Calculated properties

ZnInGaTe4 (space group I-4); DFT-r2SCAN; lowest r2SCAN phonon frequency among zone-center optical and cell-doubling modes 32 cm^-1
copper scandium telluride Cu2ScTe3 (space group C2/m); DFT-r2SCAN; lowest r2SCAN phonon frequency among zone-center optical and cell-doubling modes 21 cm^-1
cubic spinel In2O4Zn; DFT-r2SCAN; lowest r2SCAN phonon frequency among zone-center optical and cell-doubling modes 72 cm^-1
perovskite BiInO3 (space group Pna2_1); DFT-r2SCAN; lowest r2SCAN phonon frequency among zone-center optical and cell-doubling modes 45 cm^-1
copper zinc scandium telluride CuZnScTe3 (space group C2/m), element: Cu; DFT-r2SCAN; lowest r2SCAN phonon frequency among zone-center optical and cell-doubling modes 19 cm^-1